Calculated properties

antiperovskite AlTi₃C by r2SCAN meta-GGA => magnetic moment 0.0 μB per atom
Tl3SiTe3 [P-1] by r2SCAN+rVV10 => magnetic moment 0.0 μB per atom